Compound	Space group	Functional	Remark	Energy of mixing from Te3As4 and Te3P4 in the R-3m structure [meV/atom]
Te6As7P	Pm	HSE06+D3(BJ)	doubtful: it includes the strain energy of another functional's geometry	-1.010